Calculated properties

Q: What does G0W0@ωB97X-D3(BJ)//ωB97X-D3(BJ) give for gaseous B(SH) (name: (sulfanyl)boron)?
A: The EB of occupied level 1 (numbered from the HOMO, degenerate levels grouped) is 9.4 eV, the EB of occupied level 2 (numbered from the HOMO, degenerate levels grouped) is 11.6 eV, the EB of occupied level 3 (numbered from the HOMO, degenerate levels grouped) is 14.7 eV and the EB of occupied level 4 (numbered from the HOMO, degenerate levels grouped) is 16.2 eV.

Task: estimate the LAK on r²SCAN geometries result for an In atom (bonded to 5 O; to 6 O without the defect; 2.58 Å from the defect) at an O vacancy holding one H (charge -1; as H on metal; the missing O was bonded to 4 In; nearest metals In at 2.0 Å, In at 2.2 Å, In at 2.4 Å, In at 2.6 Å and Ga at 3.4 Å) in non-crystalline In-Ga oxide of metal composition In:Ga = 2:1 (remark: such values missed their lab check, which had only other elements; a learned potential made the glass; it may ionize in a larger cell; metals trap two of the electrons, and in HSE06 such forms are almost never as stable as charge +1; includes a lasting rearrangement of the glass).
Answer: ¹¹⁵In quadrupole coupling C_Q (eQV_zz/h) 331 MHz

Task: estimate the r²SCAN-D4//ωB97X-D3(BJ) result for the gas-phase reaction Hf(N(CH3)2)3Cp + cyclo[NHSiH2NHSiH2] → Hf(NHSiH2NHSiH2N(CH3)2)(N(CH3)2)2Cp (second reactant: a molecular model of a silazane ring of two Si; surface modeled: silicon nitride) (remark: not checked against measurements; a structure keeps a stray imaginary mode).
Answer: ΔHr(T = 298 K) -123.3 kJ mol⁻¹

Q: What does a mean-field microkinetic model on rev-vdW-DF2 (worse than guessing on published processes) give for thermal atomic layer deposition of MoSi2 on the Si-terminated (10-11) surface of hexagonal MoSi2 using MoF6 followed by Si3H8 (doses: 10 Pa for 2 s then 100 Pa for 10 s, with 5 s purges) (remark: this model missed its lab check; some by-products' volatility is assumed; saturation is unsure, as dense layers rebuild the surface; self-limited growth; the amount may depend on the film's assumed reach)?
A: The net Mo growth per cycle at 200 °C is 8.9 atoms/nm², the net Si growth per cycle at 200 °C is 18 atoms/nm², the net Mo growth per cycle at 300 °C is 14 atoms/nm², the net Si growth per cycle at 300 °C is 27 atoms/nm², the net Mo growth per cycle at 400 °C is 15 atoms/nm² and the net Si growth per cycle at 400 °C is 30 atoms/nm².

Task: estimate the rev-vdW-DF2 result for O atom adsorbed on Ir(211) at a CH2CHCH2 precoverage of 1.8 nm⁻² (supercell area of 1.09 nm²).
Answer: shortest adsorbate-to-substrate O–Ir bond distance 1.93 Å

Q: What does HSE06 hybrid DFT give for the magnesium-carbon pair (Mg_B–C_N) in c-BN (ground-state configuration in each charge state) (remark: not checked against measurements)?
A: The relaxation volume in charge state 0 is 10.8 Å^3, the biaxial strain coefficient of the formation energy, (001) plane, tensile strain positive, charge state q = 0 is -426 meV/%, the minimum ∂E_form/∂ε over orientations, uniaxial tension along [110] with lateral relaxation, charge state 0 is -248 meV/% and the rate of change of the formation energy with uniaxial-stress tensile strain along [110], q = 0, highest value over orientations is -182 meV/%.

Q: What does r²SCAN with a full core hole give for an O atom (neighbours Zn at 1.96 Å (which has 4 O), Zn at 2.09 Å (4 O), In at 2.18 Å (5 O), In at 2.20 Å (5 O)) in amorphous mixed oxide of indium, gallium and zinc in the atomic proportions 2:1:2 (defect-free quenched configuration #5, spectral broadening 1 eV, measured ZnO peak used as the energy calibration standard) (remark: such values missed their lab check; a learned potential made the glass)?
A: The onset energy of the oxygen K-edge NEXAFS spectrum at the 0.25 Mb level is 531.58 eV, the E_centroid (O K-edge XAS, 528–548 eV) is 538.26 eV, the energy of the 1st of 3 peaks in the oxygen K-edge X-ray absorption spectrum is 533.6 eV, the energy of the 2nd of 3 maxima in the oxygen K-edge X-ray absorption spectrum is 535.7 eV and the hν at O K-edge XAS peak 3 of 3 is 539.3 eV.

Task: estimate the DFT (PBEsol) result for Mn_3 on ML 1T-SnS2 (lowest-energy configuration found, surface reaction allowed) (remark: the same calculation in r2SCAN+rVV10 missed its lab check; it reacts with the surface, and a lower structure may well be missing).
Answer: average adatom–adatom binding energy per atom of the cluster, isolated-adatom reference (positive = attractive) 0.39 eV and cohesive energy per atom of the adsorbed cluster, including its bonding to the surface, vs. free atoms (positive = bound) 4.31 eV

Q: What does ωB97M-V/SMD//B3LYP-D4 give for the aqueous cleavage of the Ge-O bond of GeF3-OSi(OH)3 (a cluster model of a silicate of Ge) by OH⁻ (3 further explicit waters, etchant at 1 mol/L, associative path) (remark: this method missed its lab check)?
A: The Gibbs free energy barrier at 25 °C (largest rise from the reactants or any preceding minimum) is 39.6 kJ mol⁻¹ and the log10 of the Eyring rate constant per bond (s⁻¹) at 25 °C and 1 M etchant is 5.9.

Task: estimate the ωB97M-V//ωB97X-D3(BJ) result for the gas-phase dissociative electron attachment e⁻ + Ga(OH)(Me-amd)2 → Ga(OH)(Me-amd) + Me-amd⁻ (Me-amd: N,N'-dimethylacetamidinato) (remark: not checked against measurements).
Answer: thermochemical threshold at 0 K 2.02 eV

Task: estimate the HSE06 + transition-state theory with r²SCAN prefactors result for interstitial H in amorphous In-Si-O with an In/Si atomic ratio of 5/1 (independent structural model 4 with 155 atoms) (remark: a learned potential made the glass; the activation energy is too high, to judge by measurements on In-Ga-Zn oxides).
Answer: log D (base 10, D in cm²/s) for the +1 charge state at 100 °C -19.3, log D (base 10, D in cm²/s) for the +1 charge state at 200 °C -15.5, log D (base 10, D in cm²/s) for the +1 charge state at 300 °C -13.0 and log D (base 10, D in cm²/s) for the +1 charge state at 400 °C -11.2

Task: estimate the ωB97M-V/SMD//B3LYP-D4 result for the aqueous oxidation of the Ge-Ge bond of GeH(GeH3)2-GeH3 (a cluster model of germanium) by H2SO5 (3 further explicit waters, etchant at 1 mol/L, its parts already together, one-step oxidation) (remark: this method missed its lab check; B3LYP-D4 and ωB97M-V disagree, so the saddle may be misplaced; probably too high, as this functional overestimates saddles with a long O-O bond; ωB97M-V's barriers for Ge and SiGe are far above those from measured etch rates).
Answer: Gibbs free energy barrier at 25 °C (largest rise from the reactants or any preceding minimum) 143.5 kJ mol⁻¹ and log₁₀(k_TST/s⁻¹) per bond (25 °C, [preassociated etchant] = 1 M) -12.3

Task: estimate the optB88-vdW//rev-vdW-DF2 result for the reaction AlH3(N(CH3)3)* → AlH3* + N(CH3)3* on Al-terminated D023-ZrAl3(110) (remark: this method puts whole depositions too far uphill).
Answer: reaction energy for separately adsorbed reactants and products -0.23 eV

Q: What does binary-encounter-Bethe (BEB) theory on Hartree-Fock orbitals with an ωB97M-V threshold give for gaseous Bi(NMe2)3 (name: tris(dimethylamido)bismuth) (remark: not checked against measurements)?
A: The total electron-impact ionization cross section at 8 eV is 0.137 Å², the total electron-impact ionization cross section at 10 eV is 0.826 Å², the total electron-impact ionization cross section at 12 eV is 2.01 Å² and the total electron-impact ionization cross section at 15 eV is 4.45 Å².

Task: estimate the harmonic transition-state theory on RPBE//rev-vdW-DF2 result for the reaction Si2H6* → 2 SiH3* on Ru(10-15) precovered with 2.4 Me-amd per nm² (1.69 nm² cell, Me-amd: N,N'-dimethylacetamidinate) (remark: an adsorbed state may be short-lived; the barrier may be far too high, as the path may not begin at the reactant's lowest pose; only an estimate, as no saddle converged).
Answer: lg(k_rev/s⁻¹) at 300 °C, site-normalised, unit coverages -2.0

Task: estimate the r²SCAN-D4//ωB97X-D3(BJ) result for the product complex of the vapor-phase ligand redistribution ReCl5 + Zn(C2H5)2 → Re(C2H5)Cl4 + Zn(C2H5)Cl (spin multiplicity 3) (remark: not checked against measurements; strong spin-orbit coupling is left out).
Answer: H − H(separated reactants) at 298 K -179.1 kJ mol⁻¹

Q: What does r²SCAN on r²SCAN+rVV10 geometries give for a surface Hf atom (bonded to 5 O, and to N of the adsorbate; 0.6 Å below the adsorbate-free surface's top heavy atom; one of 2 alike) beside reacted Ta(NMe2)5 (split into C8H24N4Ta (on Hf and O) and C2H6N (on Hf)) on bare monoclinic-phase HfO2 (001) substrate (adsorbed at an areal density of 0.95/nm²) (remark: the surface is metastable, as it has a lower form; includes a rearrangement of the slab; other products may be lower)?
A: The atoms-in-molecules (AIM) charge on Hf in the ground state is 2.57 e, the Bader charge on Hf in the core-hole state, including the charge of the hole is 2.67 e and the range of initial-state Hf 4f7/2 core-level shifts among like atoms (max − min) is 0.30 eV.

Task: estimate the transition-state theory on RPBE with PBEsol's prefactor result for an isolated Ag adatom at the B-type step (triangular microfacet) on Pd(111) (remark: the same calculation in r2SCAN+rVV10 missed its lab check on barriers; the slab's magnetism may be an artefact; the prefactor is assumed, and may be tenfold off).
Answer: exchange-mediated step-descent rate per path, 25 °C 79000 s⁻¹, exchange-mediated step-descent rate per path, 100 °C 2.3e+06 s⁻¹, exchange-mediated step-descent rate per path, 250 °C 1e+08 s⁻¹ and exchange-mediated step-descent rate per path, 400 °C 8.6e+08 s⁻¹

Task: estimate the DFT (PBEsol) result for a lone Cu adatom on the Zn-alloyed Al(111) surface, with Zn in 25% of top-layer sites (remark: not checked against measurements; the added element's arrangement is assumed).
Answer: minimum activation energy for surface diffusion by hopping 0.182 eV and Ea for exchange with a surface atom 0.015 eV

Task: estimate the r²SCAN ΔSCF on r²SCAN+rVV10 geometries result for a C atom (in C8H24GeO2SbSi2; bonded to 3 H and O; one of 2 alike) of the adsorbed product of the step O-Ge(OMe)3* + Sb(SiMe3)3 → O-Ge(OMe)2(Sb(SiMe3)2)* + SiMe3(OMe) (earlier: Ge(OMe)4 binds at O-H and loses OMe as MeOH) on α-cristobalite SiO2(101) slab with single (Q3) silanols at a coverage of 4.9 nm⁻² (adsorbed at an areal density of 0.61/nm²) (remark: not checked against measurements; the product may have lower forms; less sure, as electrons probably drifted into a level that the hole pulls down).
Answer: core-level C 1s binding-energy shift (relative to C bonded to 3 H and O in gaseous Ge(OMe)4) -0.28 eV and final-state (screening) part of the C 1s shift (relative to C bonded to 3 H and O in gaseous Ge(OMe)4) -1.01 eV

Q: What does DD-PBE0 on HSE06 geometries give for the vacancy-fluorine pair (v_O–F_O) in hexagonal La2O3 (space group P-3m1) (charge -3, spin 1, on the O site with 6 La at a mean 2.73 Å and the O site with 4 La at a mean 2.39 Å, about C1 symmetry, nucleus: La with 5 O at 2.35 to 3.01 Å and 1 F at 2.91 Å, with the most spin) (remark: hardly checked against measurements for such a metal; the ground state is unsure; the orbital term is left out, and may be large; the isotropic part lacks core polarization)?
A: The ¹³⁹La isotropic hyperfine coupling constant is 56.8 MHz and the anisotropic ¹³⁹La hyperfine coupling constant b (A∥ = a + 2b) is -3.90 MHz.

Task: estimate the PBEsol (partly with r²SCAN force constants) + T-matrix and Boltzmann transport result for indium-site gold in zinc-blende InAs (space group F-43m) (charge state 0, 2 unpaired spins, defect concentration 1e20 cm⁻³) (remark: the same calculation in r2SCAN missed its lab check; leaves out scattering by the defect's spin or reorientation; from a small supercell, whose images affect the defect strongly; the host's gap nearly or wholly closes in this functional).
Answer: average phonon-defect scattering rate at 0.5 THz due to force-constant changes only 1.2 ns⁻¹, average phonon-defect scattering rate at 1 THz due to force-constant changes only 51 ns⁻¹, average phonon-defect scattering rate at 1.5 THz due to force-constant changes only 62 ns⁻¹ and average phonon-defect scattering rate at 2 THz due to force-constant changes only 42 ns⁻¹

Task: estimate the rev-vdW-DF2 result for the band of the antisymmetric Hf-Cl stretch of Cl bonded to Hf and Ti (one mode per cell) at the reacting site after the step HfCl4 → HfCl3* + Cl* on TiN(100) (bare) (1.2 nm² surface cell) (remark: the product may have lower forms).
Answer: d_avg of the bonds involved in the stretching mode 2.386 Å

Task: estimate the HISS result for aluminum-site tungsten in α-Al2O3 (space group R-3c) (N↑ − N↓ equivalent to 3 μB at q = 0 and 2 μB at q = -1) (remark: a lower electronic state was found; a lower state was found; such values missed their lab check).
Answer: vertical PL energy, conduction band electron captured by the defect at q = 0 0.31 eV, vertical optical ionization energy, electron to the conduction band, initial charge state -1 2.95 eV, vertical transition energy for radiative hole capture, initial charge state -1 6.49 eV and vertical optical transition energy for hole ionization at q = 0 9.14 eV